Calculated properties

Compound; Space group; Functional; Calculated smallest valence-to-conduction band separation at the same k-point [eV]
Cl1 H4 Rb5; P4/m; hybrid DFT (HSE06); 4.50